{"formula": "Si₄₆N₃₂C₂₆H₂₈ model of a-SiCN:H at 21 at% H", "case": "reaction Si-N + H2O → Si-OH + H-N of one molecule with one Si-N bond, scission of a representative 1.79 Å bond, with 4 N around the attacked silicon and 3 Si around the leaving nitrogen, whose other bonds lie 115° and 124° from it", "xc": "rev-vdW-DF2 on r2SCAN+rVV10 geometries", "remark": "barely checked against measurements; the glass is a bond-switching model; other bonds change too; this glass's gap and easiest reactions may be those of defects; probably about 0.2 eV too low, to judge by coupled cluster on molecules; includes the molecule's move from another atom, where it may react more easily", "ΔE‡ relative to the molecule's lowest minimum beside the bond [eV]": 1.33}
{"formula": "β-Si₃N₄(0001) with mixed OH/NH termination (6.0 and 6.0 groups per nm², respectively)", "case": "reaction N-H* + Hf(NMe2)4 → N-Hf(NMe2)3* + HNMe2 (Hf(NMe2)4 = tetrakis(dimethylamido)hafnium), cell footprint 1.50 nm²", "xc": "optB88-vdW//r2SCAN+rVV10", "remark": "r2SCAN+rVV10 missed its lab check on barriers; from a constrained structure, not a true saddle; the slab has a lower form", "activation energy from the adsorbed state [eV]": 0.68, "apparent activation energy relative to the separated reactants [eV]": -0.50}
{"formula": "amorphous SiO2 with 4.1 OH per nm²", "case": "etch step (*O)3Si(OH) + HF(g) + H2O(g) → (*O)2SiF(OH) + *OH + H2O(g) (HF breaking the Si-O back bond, with H2O as the proton's relay), at a site where one Si atom starts bonded to O at 1.59, O at 1.61, O at 1.64, O at 1.65 Å, 1.45 nm² cell", "xc": "HSE06-D3(BJ)//r2SCAN+rVV10", "remark": "r2SCAN+rVV10 missed its lab check on barriers; one patch of a glass that a learned potential made; one site of one small amorphous model; the surface is metastable, as it has a lower form", "activation barrier relative to the adsorbed state [eV]": 1.12, "E_TS relative to the separated reactants [eV]": -0.23, "transition-state energy relative to the adsorbed products [eV]": 1.54}
{"formula": "clean Ge(001)-(2×1) surface", "case": "reaction H2O(g) → OH* + H* (dissociative adsorption) at neighbouring atoms of two dimers in one row (bare Ge and bare Ge), cell cross-section 2.56 nm² parallel to the surface", "xc": "r2SCAN+rVV10", "remark": "this method missed its lab check on barriers", "activation barrier relative to the adsorbed state [eV]": 0.77, "TS energy vs. separated reactants [eV]": 0.13, "reverse barrier [eV]": 1.19}
{"formula": "a-Al₂O₃ with an OH site density of 7.2 sites/nm²", "case": "reaction butanal → butanal* (bound by its C and its O), cell footprint 1.11 nm²", "xc": "HSE06-D3(BJ)//r2SCAN+rVV10", "remark": "r2SCAN+rVV10 missed its lab check on barriers; includes a surface proton's move; one patch of a glass that a learned potential made; the slab has a lower form", "activation energy from the adsorbed state [eV]": 0.58}
{"formula": "H/Si(001)-(2×1) with ε∥ = −3.0%", "case": "reaction SiH4(g) + H* → SiH3* + H2(g) (exchange with a surface group; the molecule's Si atom gives one of its own H atoms to the leaving group, and takes the surface's) at a surface Si atom, cell cross-section 2.22 nm² parallel to the surface", "xc": "RPBE//r2SCAN+rVV10", "remark": "not checked against measurements", "activation barrier relative to the adsorbed state [eV]": 2.26, "TS energy vs. separated reactants [eV]": 2.37, "energy barrier of the reverse surface reaction, from adsorbed products [eV]": 2.28, "ΔE‡_overall, largest rise from any state to a subsequent one, desorption step included [eV]": 2.37}
{"formula": "H-covered Si(001)-2×1, strained by +1.5% in its plane", "case": "reaction Ge (second layer) + Si (top layer) → Ge (top layer) + Si (second layer) (direct exchange between the top two layers; the two bonded atoms swap places directly, with no adatom or vacancy to help), 2.44 nm² cell", "xc": "rev-vdW-DF2//r2SCAN+rVV10", "remark": "not checked against measurements; a bare dimer is flat rather than buckled in some state; on this stretched face a flat dimer may be lower", "forward reaction barrier, E_a,fwd [eV]": 3.50, "reverse barrier [eV]": 3.39}
{"formula": "bare GaSb(110)", "case": "reaction P (adatom) + Sb (top layer) → P (top layer) + Sb (adatom) (an adatom's exchange into the top layer), cell cross-section 1.58 nm² parallel to the surface", "xc": "rev-vdW-DF2//r2SCAN+rVV10", "remark": "not checked against measurements; a lower path may exist", "forward reaction barrier, E_a,fwd [eV]": 0.57, "reverse barrier [eV]": 0.83}
{"formula": "bare bixbyite In2O3(111)", "case": "ligand transfer O* + NbF5 → O-NbF4* + F*, which hands F to a top In atom (originally bonded to 5 O), 1.78 nm² cell", "xc": "RPBE//r2SCAN+rVV10", "remark": "not checked against measurements; a higher saddle may lie on the way", "activation barrier relative to the adsorbed state [eV]": 0.93, "E_TS relative to the separated reactants [eV]": -0.04, "reverse barrier [eV]": 0.79}
{"formula": "a-Ta₂O₅ with an OH site density of 4.7 sites/nm²", "case": "reaction O-H* + RuCpEt(CO)2 → O-RuEt(CO)2* + CpH (RuCpEt(CO)2 = dicarbonyl(cyclopentadienyl)(ethyl)ruthenium), cell footprint 1.27 nm²", "xc": "optB88-vdW//r2SCAN+rVV10", "remark": "r2SCAN+rVV10 missed its lab check on barriers; one patch of a glass that a learned potential made; the slab has a lower form", "activation energy from the adsorbed state [eV]": 1.45, "apparent activation energy relative to the separated reactants [eV]": 0.14}
{"formula": "Cu2O(100) with 5.6 bridging OH per nm² (a model of copper's native oxide)", "case": "reaction Ru(EtCp)(NC4H4) → Ru(NC4H4)* + EtCp* (Ru(EtCp)(NC4H4) = (ethylcyclopentadienyl)(pyrrolyl)ruthenium), 1.43 nm² cell", "xc": "r2SCAN+rVV10", "remark": "this method missed its lab check on barriers", "activation energy from the adsorbed state [eV]": 3.42, "apparent activation energy relative to the separated reactants [eV]": 2.25}
{"formula": "bare Ru(0001)", "case": "reaction Ru(dmbd)(CO)3 → C9H9O3Ru* + H* (by C-H scission; Ru(dmbd)(CO)3 = tricarbonyl(2,3-dimethylbutadiene)ruthenium), 1.01 nm² cell", "xc": "r2SCAN+rVV10", "remark": "this method missed its lab check on barriers", "activation energy from the adsorbed state [eV]": 0.29, "apparent activation energy relative to the separated reactants [eV]": -3.85}
{"formula": "bare InP(111)A-(2×2)", "case": "reaction Zn(C2H5)2(g) → ZnC2H5* + C2H5* (dissociative adsorption; ZnC2H5 goes to the P atom and C2H5 to the In atom) at two bonded surface atoms (bare In and bare P), cell cross-section 1.80 nm² parallel to the surface", "xc": "rev-vdW-DF2//r2SCAN+rVV10", "remark": "r2SCAN+rVV10 missed its lab check on barriers", "activation barrier relative to the adsorbed state [eV]": 0.20, "TS energy vs. separated reactants [eV]": -0.36, "reverse barrier [eV]": 1.36, "overall reaction barrier, maximum energy rise from any state to a subsequent state [eV]": 0.20}
{"formula": "fluorinated m-HfO₂(1̄11) with 18.3 F/nm²", "case": "ligand transfer F* + HI → I* + HF, which hands I to a top Hf atom (originally bonded to 5 F and 3 O), simulation cell with a 1.31 nm² cross-section parallel to the surface", "xc": "HSE06-D3(BJ)//r2SCAN+rVV10", "remark": "r2SCAN+rVV10 missed its lab check on barriers; a lower path may exist; the starting site has a lower form; the surface is metastable, as it has a lower form", "activation barrier relative to the adsorbed state [eV]": 0.89, "E_TS relative to the separated reactants [eV]": 0.43, "transition-state energy relative to the adsorbed products [eV]": 0.36, "max_(i<j) (E_j − E_i) along the reaction path, including desorption [eV]": 0.89}
{"formula": "bare Cu(111)", "case": "reaction SiMe3(NHSiMe3) → C6H18NSi2* + H* (by C-H scission; SiMe3(NHSiMe3) = hexamethyldisilazane), 0.88 nm² cell", "xc": "r2SCAN+rVV10", "remark": "this method missed its lab check on barriers; crowded by its periodic images", "activation energy from the adsorbed state [eV]": 1.28, "apparent activation energy relative to the separated reactants [eV]": 0.46}